an O vacancy near the interface of amorphous HfO2 on amorphous In3GaZn2O8, 1.6 Å into the amorphous In3GaZn2O8 from interface 2, at a site bonded to 1 Hf + 2 In + 1 Zn, Fermi level at the VBM of amorphous In3GaZn2O8, against O2 molecules by r²SCAN (remark: one site in one model; includes a wider rearrangement of the stack; a lower structure may be missing; not checked against measurements) => formation energy, charge state +2 0.24 eV